Computed values

Calculations on GePbCSn [P3m1] with DFT-PBEsol yield a volume of 23.2 Å³ per atom. With DFT (r2SCAN), we obtain for a neutral missing strontium atom (v_Sr) in Au₂SrO₄ [I4₁/a] (28-atom supercell) a total spin magnetic moment of the cell of 2 μB and a maximum site-projected spin moment of 0.148 μB.